DFT results

Zn2SO (Pm)
functional: SCAN
remark: doubtful: it includes the strain energy of another functional's geometry
ZnO–ZnS mixing energy (R3m endmembers as reference): 76.78 meV atom⁻¹